Simulation summary

Compound; System; Method; Remark; Result
amorphous oxide with a metal composition of In:Ga:Zn = 3:1:1; O atom (bonded to 1 In and 1 Ga at 1.81 to 2.04 Å), no defects, quench #8; LAK on r2SCAN geometries; "such values missed their lab check; a learned potential made the glass"; ¹⁷O quadrupolar coupling constant C_Q 4.72 MHz
interstitial K in amorphous Ti38B25N37; seeded in the largest open-volume sites and relaxed, site-averaged; PBEsol on r2SCAN geometries; "not checked against measurements; a learned potential made the glass"; incorporation energy with respect to bulk K 1.82 eV